Simulation summary

Within r2SCAN ΔSCF on r2SCAN+rVV10 geometries, a Mo atom (bonded to 6 F, and to P of the surface) of intact adsorbed MoF6 on clean InP(110) slab (adsorbed at an areal density of 0.68/nm²) (remark: not checked against measurements; less sure for a transition metal in a compound) is found to have an initial-state contribution to the Mo 3d5/2 core-level shift relative to Mo bonded to 6 F in gas-phase MoF6 of -1.55 eV.
an H atom in an interstitial position near the boundary between orthorhombic HfO2(100) and amorphous SiO2 (z = 0.9 Å into a-SiO2 (z = 0 at interface 1), nearest bonded atoms 1 O at q = +1 and 1 Si at q = -1) was studied in TASK (remark: one site in one model; a metastable level in HSE06; the H stays a proton, with its electrons on the stack's own atoms; the same calculation in HSE06 missed its lab check), where its thermodynamic transition level (+1/0) with respect to the valence band maximum of orthorhombic HfO2 equals 5.42 eV and its thermodynamic transition level (0/-1) with respect to the valence band maximum of orthorhombic HfO2 equals 1.26 eV.
Within optB86b-vdW on r2SCAN geometries, calcium diffusion via vacancies in orthorhombic Mo2C in Pbcn, #60 (replacing molybdenum, paired with a molybdenum vacancy, with a < c < b) (remark: not checked against measurements) is found to have an impurity–vacancy binding energy (positive if attractive) of 1.26 eV.
Within HSE06 on r2SCAN geometries, diamond (Fd-3m) with Bi on 1.56% of the C sites (2.8×10²¹ cm⁻³) (periodic array of neutral dopants, at the undoped r2SCAN lattice, no spin-orbit coupling) (remark: not checked against measurements) is found to have a mean energy of the Bi s level in the conduction band (above the valence band edge) of 5.14 eV, a bottom of the Bi s level in the conduction band (above the valence band edge) of 5.12 eV, a top of the Bi s level in the conduction band (above the valence band edge) of 5.15 eV, a filling of the Bi s level in the conduction band of 0.0 % and a share on Bi of the Bi s level in the conduction band of 35 %.
Within binary-encounter-Bethe (BEB) theory on G0W0 levels//ωB97X-D3(BJ), gaseous BCl2(NiPr2) (name: dichloro(diisopropylamino)borane) (remark: not checked against measurements) is found to have an electron energy E_max at peak ionization cross section of 72 eV.
A vacancy of N next to interstitial H in wurtzite AlN in P63mc (charge -1, C1 but nearly Cs symmetry) was studied in HSE06 at r2SCAN's lattice, where its average distance between the defect H atom and 2 neighboring Al atoms equals 1.638 angstrom.
Within RPBE//r2SCAN+rVV10, the reaction 1/2 Cl2(g) → Cl(surface) on initially bare Rh(100), after adsorbing 20.9 Cl per nm² (1.15 nm² cell) (remark: r2SCAN+rVV10 missed its lab check; a rebuilt layer, which a real surface needn't reach; r2SCAN+rVV10's magnetism here may be an artefact) is found to have a coverage-averaged reaction energy, 0 → this coverage of -0.72 eV and a mean energy change of the reaction on going from 13.9 nm⁻² to this coverage of -0.29 eV.
the reaction CH3OH* → CH3* + OH* on Ir(111) precovered with 2.5 Me-amd per nm² (1.61 nm² cell, Me-amd: N,N'-dimethylacetamidinate) was studied in harmonic transition-state theory on optB88-vdW//rev-vdW-DF2 (remark: the same calculation in rev-vdW-DF2 missed its lab check on clean surfaces' barriers; a lower path, on which other bonds change too, may exist), where its log10 k_fwd (s⁻¹) at 200 °C equals -8.9, its log10 k_fwd (s⁻¹) at 300 °C equals -5.2, its log10 k_fwd (s⁻¹) at 400 °C equals -2.6, its log10 of the backward rate constant in site⁻¹ s⁻¹ at 300 °C and unit coverages equals -6.0 and its log10 γ (reaction probability per gas-phase collision with the surface, no blocking by the layer, 300 °C) equals -14.0.
Within PBEsol with a finer k-mesh on r2SCAN+rVV10 geometries, a ferroelectric o-phase (Pca21) ZrO2 (111) layer between two grounded Ru (0001) contacts (6 cation planes thick, hcp Ru strained to fit the film, abrupt single-domain model, polarization counted from cubic fluorite, with 1/2 H added for each outermost cation at its top interface, at the bottom electrode) (remark: the same calculation in r2SCAN+rVV10 missed its lab check; includes any change in the interface's bonding) is found to have a Φn(P away from electrode) − Φn(P toward electrode) of -0.19 eV.
Within r2SCAN ΔSCF on r2SCAN+rVV10 geometries, an N atom (bonded to 2 C and Zr, and to Ta of the surface; N-C 1.47 to 1.48 Å, N-Zr 2.18 Å, N-surface Ta 2.34 Å) of intact adsorbed Zr(NEtMe)4 on distorted, bare (100) slab of cubic TaN (adsorbed at an areal density of 0.65/nm²) (remark: its lab check passed, but had no case like this; the thin slab distorts; the surface is metastable, as it has a lower form; the slab is probably too thin, so it may be 0.4 eV off; the hole is probably overscreened in this small cell) is found to have a N 1s binding energy (referenced to the Fermi level, calibrated to one measured line) of 399.56 eV, a N 1s relative binding energy (substrate line set to zero) of 1.14 eV and a ΔBE_final(N 1s) vs. substrate peak of 1.09 eV.
the reactant complex of the gas-phase abstraction Pt(MeCp)(CH3)3 + Br → Pt(cyclo[C(CH2)CHCHCHCH])(CH3)3 + HBr (multiplicity = 2) was studied in ωB97M-V//ωB97X-D3(BJ) (remark: not checked against measurements), where its H − H(separated reactants) at 298 K equals -62.9 kJ/mol.
an H interstitial near the interface of fully strained Al0.25Ga0.75As on GaAs(001) (7.0 Å deep in GaAs (interface 2), coordination 1 As + 1 Ga in charge state +1, 1 Ga in charge state -1) was studied in r²SCAN (remark: one site in one model; shallow levels aren't counted; its depth differs with its charge), where its thermodynamically stable charge state for EF at the GaAs valence band maximum equals 1 e and its favored charge state under n-type-limit conditions, EF = EC of GaAs equals -1 e.
Within r2SCAN+rVV10, one adsorbed P atom on an Os(0001) substrate is found to have a nearest-neighbour distance to Os at the saddle point for the most facile hop of 2.29 angstrom, a perpendicular height at the transition state for the most favourable hop, referenced to the clean surface's highest atom of 1.83 angstrom, a Bader charge at the transition state of the lowest-barrier hop of -0.11 e and an adatom spin moment magnitude (Hirshfeld) at the lowest-barrier hopping saddle point of 0.00 μB.
Within HSE06-D3(BJ)//r2SCAN+rVV10 with a ωB97M-V cluster correction, the reaction O-Al(iBu)2* + NH3 → O-Al(iBu)(NH2)* + isobutane (co-reactant's ligand exchange; following O-H* + Al(iBu)3 → O-Al(iBu)2* + isobutane; the grafted Al is bonded to one O and one OH of the surface) on α-cristobalite SiO2(101) with 4.9 single silanols per nm² (1.63 nm² cell) (remark: r2SCAN+rVV10 missed its lab check on barriers; a barrierless path may exist) is found to have a forward barrier from the adsorbed state of 1.08 eV, a TS energy relative to isolated reactants of -0.06 eV and an activation barrier for the reverse reaction, starting from the adsorbed products of 0.69 eV.
the reaction Ru(CH2CHCH2)2* → Ru(CH2CHCH2)* + CH2CHCH2* on Ru(0001) was studied in harmonic transition-state theory on r2SCAN+rVV10//rev-vdW-DF2 (remark: the same calculation in rev-vdW-DF2 missed its lab check on barriers; close to its periodic image, so may depend on the cell's size), where its log10 k_fwd (s⁻¹) at 200 °C equals 7.5, its log10 k_fwd (s⁻¹) at 300 °C equals 8.5, its log10 k_fwd (s⁻¹) at 400 °C equals 9.2 and its log10 of the backward rate constant in site⁻¹ s⁻¹ at 300 °C and unit coverages equals 7.0.
Within transition-state theory with Eckart tunneling on PW6B95-D3(BJ)//ωB97X-D3(BJ), the protonolysis reaction B(CH3)2(OCH3)(g) + CH3OH(g) → B(CH3)(OCH3)2(g) + CH4(g) (remark: the same calculation in ωB97M-V missed its lab check on rates) is found to have a log10(k∞/cm³ molecule⁻¹ s⁻¹) at 100 °C of -31.3, a log10(k∞/cm³ molecule⁻¹ s⁻¹) at 200 °C of -28.0, a log10(k∞/cm³ molecule⁻¹ s⁻¹) at 300 °C of -25.7 and a log10(k∞/cm³ molecule⁻¹ s⁻¹) at 400 °C of -24.0.
Within PBEsol, diffusion of Al in the plane of the coincidence interface of Rh(111) with Si-terminated 3C-SiC(111) (domain-matched at 4:3 surface unit cells, 30° twist, SiC carrying strains of 0.7% and 0.7%) (remark: the same calculation in r2SCAN missed its lab check; an idealized interface) is found to have a segregation energy relative to the most stable site in bulk Rh (negative = favourable) of -0.08 eV.
An O vacancy (charge 0; 1.8 Å into the amorphous ZrO2 from the interface; nearest its centre are Zr at 2.1 Å, Zr at 2.2 Å and O at 2.3 Å) in a stack of ZrO2 on Al2O3 (both amorphous) was studied in PBEsol on HSE06 geometries (remark: atoms' shifts narrowly missed their lab check; one small model of the interface), where its initial-state shift in the 3d binding energy of one zirconium atom caused by the defect centered 2.1 Å away equals -0.27 eV, its initial-state shift in the 3d binding energy of one zirconium atom caused by the defect centered 2.2 Å away equals -0.08 eV, its initial-state shift in the 1s binding energy of one oxygen atom caused by the defect centered 2.3 Å away equals 0.22 eV, its initial-state shift in the 1s binding energy of one oxygen atom caused by the defect centered 2.4 Å away equals 0.20 eV, its initial-state shift in the 3d binding energy of one zirconium atom caused by the defect centered 2.4 Å away equals -0.13 eV and its initial-state contribution to the defect-induced O 1s binding-energy shift ΔEB of an individual atom 2.5 Å from the defect center (algebraically lower of 2 distinct shifts at that distance) equals 0.16 eV.
Within PBEsol, the band of the Si-Si stretch of SiH bonded to two Cl and Si (mixed with the motion of the slab's own bonds; symmetric Si-Cl stretch of Cl bonded to Si; one mode per cell) at the reacting site after the step SiHCl3(g) → SiHCl2* + Cl* (at two neighbouring top atoms (bare Si and bare Si)) on otherwise H-saturated Si(111) surface (supercell cross-section 1.2 nm²) (remark: not checked against measurements; the product may have lower forms; less sure, as it couples to atoms that were held) is found to have an infrared band strength per cell for out-of-plane polarisation of 1.6 km/mol.
An O atom (neighbours Ga at 1.86 Å (which has 4 O), Ga at 1.93 Å (4 O), Ga at 1.94 Å (4 O); 2.1 Å from the defect) at an O vacancy (charge +2; the missing O was bonded to 3 Ga; nearest metals Ga at 2.0 Å, Ga at 2.2 Å, Ga at 2.3 Å, Ga at 3.2 Å and Ga at 3.9 Å) in amorphous In-Ga oxide (In:Ga = 1:5) (1 eV broadening, energy scale calibrated to ZnO's measured peak) was studied in LAK with a full core hole on r2SCAN geometries (remark: such values missed their lab check; a learned potential made the glass), where its photon energy at which the O K-edge absorption cross section first reaches 0.25 Mb equals 532.64 eV, its O K-edge XAS centroid (528–548 eV) equals 538.61 eV, its 1st peak energy in O K-XANES (of 3 peaks) equals 534.2 eV, its energy of the 2nd of 3 peaks in the O K-edge XANES equals 536.7 eV and its position of the 3rd of 3 oxygen K-edge X-ray absorption peaks equals 545.9 eV.
Within LC-ωPBE-D3(BJ)/SMD//B3LYP-D4 with no outer waters, the aqueous conversion of [Mn(SO4)2(H2O)4]²⁻ (octahedral, sextet, ligand bound by 2 sulfuryl O) to [Mn(SO4)2(H2O)3]²⁻ (octahedral, sextet, ligand bound by 3 sulfuryl O) (balanced by liquid water; ligand, in any protonation state: sulfate) (remark: not checked against measurements) is found to have a standard ΔG at 25 °C of 2.9 kJ/mol.
Within r2SCAN on r2SCAN+rVV10 geometries, an O atom (in C4H10AlO; bonded to C and Al, and to Hf of the surface) of the adsorbed product of the step O-H* + AlMe2(OiPr) → O-AlMe(OiPr)* + CH4 on amorphous HfO2 with 6.7 OH groups/nm² (adsorbed at an areal density of 0.84/nm²) (remark: one small patch, and a learned potential made the glass; the product may have lower forms) is found to have an O Bader charge (ground state) of -1.36 e, a Bader charge on core-ionised O, counting the hole's positive charge of -0.79 e and a ΔN_Bader of the adsorbate (core-hole state minus ground state, overestimates charge transfer) of 0.18.
Within r2SCAN ΔSCF on r2SCAN+rVV10 geometries, a Cl atom (in Cl5Si2; bonded to Si; one of 4 alike) of the adsorbed product of the step O-H* + Si2Cl6 → O-Si(SiCl3)Cl2* + HCl (SiCl3 = trichlorosilyl) on hydroxylated β-Ga2O3(010) surface with 5.8 terminal and 5.8 bridging OH groups per nm² (adsorbed at an areal density of 0.73/nm²) (remark: its lab check passed, but had no case like this; the product may have lower forms) is found to have a BE(Cl 2p3/2) relative to E_vac of the surface prior to adsorption (single-line experimental calibration) of 204.99 eV.
Strontium replacing magnesium (Sr(Mg)) in tetragonal MgZnSe2 in P-4m2, #115 (atomically ordered alloy) was studied in DD-RSH-CAM, where its nearest-neighbour Sr–Se distance, charge state +2 equals 2.87 angstrom, its distance of the Sr atom from the lattice site, charge +2 equals 1.76 angstrom, its nearest-neighbour Sr–Se distance, charge state 0 equals 2.87 angstrom and its distance of the Sr atom from the lattice site, charge 0 equals 0.02 angstrom.